| compound | symmetry | case | method | result |
|---|---|---|---|---|
| intermetallic Pt2Al3 | P-3m1, trigonal | - | HISS | DOS within ~0.4 eV of E_F 0.161 states/eV per atom |
| Cu3NiO4 | Fmmm | - | DFT (r2SCAN) | average distance from Ni to its 4 nearest neighbors 1.853 angstrom |
| intermetallic BaMg6Zn4 | P-6m2, hexagonal | - | r2SCAN+D3(BJ) | DOS within ~0.4 eV of E_F 0.385 states/eV per atom |
| intermetallic Pt2Cu | Pnma, orthorhombic | (0 0 1) face, t_film = 4.1 Å | MEAM (force field) | γ_surf 1.63 J m⁻² |